Compound & Space group & Case & Method & Isotropic ¹⁴N hyperfine coupling a [MHz] & Axial ¹⁴N hyperfine coupling b (A∥ = a + 2b) [MHz] & Quadrupole coupling eQVzz/h of ¹⁴N [MHz] & Net spin on the atom (in its Voronoi cell) [electrons] \\
\hline
beta-Si3N4 & P63/m & C on N's site next to P on Si's site, charge +1, spin 1/2, on the N site with 3 Si at a mean 1.73 Å, about Cs symmetry, nucleus: N with 3 Si at 1.73 Å, 2.88 Å from the atom with the most spin, mean of 2 alike & PBEsol on HSE06 geometries & 0.81 & 0.85 & -2.10 & 0.013 \\